Simulation summary

Within r2SCAN meta-GGA, Ca3Pd2Zn7 in R-3m is found to have a bare conduction-electron plasma energy E$_{p}$ of 4.12 eV, a lowest of the three principal unscreened plasma energies of 3.98 eV, an energy of the lowest-lying plasmon of 11.21 eV, a localised surface plasmon Q factor (−ε$_{1}$/ε$_{2}$) for 633 nm light of 1.5, a solar absorptance α$_{s}$ (opaque) of 25 % and a daylight transmission at 10 nm thickness of 38 %. Within r2SCAN meta-GGA, CoFeZr in Imma is found to have a bare conduction-electron plasma energy E$_{p}$ of 3.53 eV, a lowest of the three principal unscreened plasma energies of 3.45 eV, an energy of the lowest-lying plasmon of 17.05 eV, a solar absorptance α$_{s}$ (opaque) of 40 %, a daylight transmission at 10 nm thickness of 16 % and a hyperbolic bandwidth of 0.00 eV. AgZn8Ga2 in C2/m was studied in r2SCAN meta-GGA, where its bare conduction-electron plasma energy E$_{p}$ equals 7.84 eV, its lowest of the three principal unscreened plasma energies equals 5.91 eV, its energy of the lowest-lying plasmon equals 12.58 eV, its localised surface plasmon Q factor (−ε$_{1}$/ε$_{2}$) for 633 nm light equals 1.3, its solar absorptance α$_{s}$ (opaque) equals 17 % and its daylight transmission at 10 nm thickness equals 14 %. AgCuY$_{2}$ in Fm-3m was studied in r2SCAN meta-GGA, where its bare conduction-electron plasma energy E$_{p}$ equals 5.10 eV, its energy of the lowest-lying plasmon equals 11.75 eV, its localised surface plasmon Q factor (−ε$_{1}$/ε$_{2}$) for 633 nm light equals 0.53, its solar absorptance α$_{s}$ (opaque) equals 39 %, its daylight transmission at 10 nm thickness equals 52 % and its average interband dielectric loss factor ε″ over the 800–2500 nm band equals 29. VRhIr in Cmcm was studied in r2SCAN meta-GGA, where its bare conduction-electron plasma energy E$_{p}$ equals 4.74 eV, its lowest of the three principal unscreened plasma energies equals 4.31 eV, its localised surface plasmon Q factor (−ε$_{1}$/ε$_{2}$) for 633 nm light equals 0.02, its solar absorptance α$_{s}$ (opaque) equals 30 %, its daylight transmission at 10 nm thickness equals 7 % and its hyperbolic bandwidth equals 0.00 eV. La2CuZn in Fm-3m was studied in r2SCAN meta-GGA, where its bare conduction-electron plasma energy E$_{p}$ equals 4.74 eV, its energy of the lowest-lying plasmon equals 11.62 eV, its localised surface plasmon Q factor (−ε$_{1}$/ε$_{2}$) for 633 nm light equals 0.11, its solar absorptance α$_{s}$ (opaque) equals 39 %, its daylight transmission at 10 nm thickness equals 25 % and its average interband dielectric loss factor ε″ over the 800–2500 nm band equals 26. Within r2SCAN meta-GGA, CePt$_{3}$ in Pm-3m is found to have a bare conduction-electron plasma energy E$_{p}$ of 1.09 eV, an energy of the lowest-lying plasmon of 13.48 eV, a solar absorptance α$_{s}$ (opaque) of 46 %, a daylight transmission at 10 nm thickness of 13 % and an average interband dielectric loss factor ε″ over the 800–2500 nm band of 29. Within r2SCAN meta-GGA, PSb$_{3}$Ti$_{5}$ in P6$_{3}$/mcm is found to have a bare conduction-electron plasma energy E$_{p}$ of 2.69 eV, a lowest of the three principal unscreened plasma energies of 2.54 eV, an energy of the lowest-lying plasmon of 18.25 eV, a localised surface plasmon Q factor (−ε$_{1}$/ε$_{2}$) for 633 nm light of 0.03, a solar absorptance α$_{s}$ (opaque) of 45 % and a daylight transmission at 10 nm thickness of 29 %. MgPt2Zn2Ga2 in R-3m was studied in r2SCAN meta-GGA, where its bare conduction-electron plasma energy E$_{p}$ equals 6.88 eV, its lowest of the three principal unscreened plasma energies equals 3.58 eV, its energy of the lowest-lying plasmon equals 15.04 eV, its localised surface plasmon Q factor (−ε$_{1}$/ε$_{2}$) for 633 nm light equals 1.4, its solar absorptance α$_{s}$ (opaque) equals 28 % and its daylight transmission at 10 nm thickness equals 44 %. AlCu in Pnma was studied in r2SCAN meta-GGA, where its bare conduction-electron plasma energy E$_{p}$ equals 6.95 eV, its lowest of the three principal unscreened plasma energies equals 6.76 eV, its energy of the lowest-lying plasmon equals 17.04 eV, its localised surface plasmon Q factor (−ε$_{1}$/ε$_{2}$) for 633 nm light equals 0.15, its solar absorptance α$_{s}$ (opaque) equals 32 % and its daylight transmission at 10 nm thickness equals 15 %. LaIr2Zn9 in I41/amd was studied in r2SCAN meta-GGA, where its bare conduction-electron plasma energy E$_{p}$ equals 3.38 eV, its lowest of the three principal unscreened plasma energies equals 3.31 eV, its energy of the lowest-lying plasmon equals 13.80 eV, its localised surface plasmon Q factor (−ε$_{1}$/ε$_{2}$) for 633 nm light equals 0.34, its solar absorptance α$_{s}$ (opaque) equals 36 % and its daylight transmission at 10 nm thickness equals 23 %. Within r2SCAN meta-GGA, Ag$_{7}$Mg$_{2}$Sr$_{3}$ in R-3m is found to have a bare conduction-electron plasma energy E$_{p}$ of 4.31 eV, a lowest of the three principal unscreened plasma energies of 3.85 eV, an energy of the lowest-lying plasmon of 8.31 eV, a localised surface plasmon Q factor (−ε$_{1}$/ε$_{2}$) for 633 nm light of 2.2, a solar absorptance α$_{s}$ (opaque) of 19 % and a daylight transmission at 10 nm thickness of 48 %.